Computed values

formula & system & theory & remark & computed band gap Eg [eV] \\
\hline
SrHfO3 perovskite (1 Ga replacing Hf, 1 H interstitial, 8-f.u. cell) & relaxed to zero stress, lowest-energy configuration sampled, SG P1 & r²SCAN+rVV10 & not checked against measurements & 4.72 \\